First-principles data

4H-SiC (space group P63mc), Te on C's site, 4H polytype, quasi-cubic (k) C site, charge +2, no free-carrier scattering, 1e20 defects/cm³ by r2SCAN + T-matrix and Boltzmann transport (remark: this method missed its lab check on dopants that give free carriers) => average phonon-defect scattering rate at 2 THz due to the mass difference only 1.6 ns⁻¹, average phonon-defect scattering rate at 3 THz due to the mass difference only 14 ns⁻¹, average phonon-defect scattering rate at 4 THz due to the mass difference only 110 ns⁻¹, average phonon-defect scattering rate at 6 THz due to the mass difference only 280 ns⁻¹, average phonon-defect scattering rate at 8 THz due to the mass difference only 76 ns⁻¹, average phonon-defect scattering rate at 12 THz due to the mass difference only 77 ns⁻¹